{"compound": "amorphous SiO2 surface model (OH coverage = 4.1 nm⁻²)", "system": "band of the bend of OH bonded to Si (mixed with the Si-O stretch of OH bonded to Si; the lower in wavenumber of 2 such; 2 modes per cell) at the reacting site before the step O-H* + O-HfCl3* → (O)2HfCl2* + HCl (earlier: HfCl4 binds at O-H and loses Cl as HCl), 1.5 nm² cell", "method": "rev-vdW-DF2", "remark": "not checked against measurements; one small patch, and a learned potential made the glass", "infrared band strength per cell for out-of-plane polarisation [km/mol]": 21}
{"compound": "otherwise H-covered Si(110)", "system": "band of the antisymmetric Si-H stretch of SiH2 bonded to Cl and Ge (one mode per cell) at the reacting site after the step SiH2Cl2(g) → SiH2Cl* + Cl* (at two bonded surface atoms (bare Ge and bare Ge)), 1.3 nm² cell", "method": "r²SCAN+rVV10", "remark": "not checked against measurements; this method's intensities are noisy on Si and Ge, and weak ones by twofold or more; the product may have lower forms", "infrared band strength per cell for out-of-plane polarisation [km/mol]": 0.0}